## Mg₆Pd₂Cu (P3̄m1), (112̄0) face, d_slab = 4.6 Å
optB88-vdW results
remark: doubtful: it includes the strain energy of another functional's geometry
surface energy: 0.78 J/m2